## GeSe2 (amorphous), reaction Ge-Se + HBr → Ge-Br + H-Se of one molecule with one Ge-Se bond, at one 2.51 Å bond picked as typical, with the attacked Ge bonded to 3 Se and 1 Ge, and the leaving Se to 3 Ge at angles of 105° and 111° to the bond
PBE0-D3(BJ) on r2SCAN+rVV10 geometries results
remark: not checked against measurements; a learned potential made the glass
energy of the molecular precursor state relative to the gas-phase molecule plus the empty glass: -0.58 eV

## GeSe (amorphous), reaction Ge-Ge + H2O → Ge-OH + H-Ge of one molecule with one Ge-Ge bond, attack on Ge bonded to 2 Se and 2 Ge at one representative 2.5 Å bond, displacing Ge bonded to 2 Se and 2 Ge at 92°, 99° and 144° to the breaking bond
PBE0-D3(BJ) on r2SCAN+rVV10 geometries results
remark: not checked against measurements; a learned potential made the glass
energy of the molecular precursor state relative to the gas-phase molecule plus the empty glass: -0.53 eV